First-principles data

Task: estimate the hybrid DFT (HSE06) result for the As_O defect (next to 2 Ge and 1 Pd) in a sheet of Pd2GeO6 (substitution level 1/30).
Answer: lattice constant a 2.998 Å, lattice constant b 15.49 Å, height between the outermost atoms 2.862 Å, mean distance from the doped site to its 3 nearest neighbours 2.475 Å and change in area per atom 1.636 %

Q: What does HISS give for a (110) slab of tetragonal NbIr8 in I4/mmm (d_slab = 5.8 Å)?
A: The theoretical band gap is 0.00 eV.

Q: What does DFT-PBEsol give for a (101) slab of tetragonal InGaTe2 in I4/mcm (d_slab = 10.4 Å)?
A: The work function is 4.31 eV.

Task: estimate the hybrid DFT (HSE06) result for a (100) slab of tetragonal AgCuIn2Te4 in I-42m (d_slab = 6.3 Å).
Answer: theoretical smallest direct gap 1.282 eV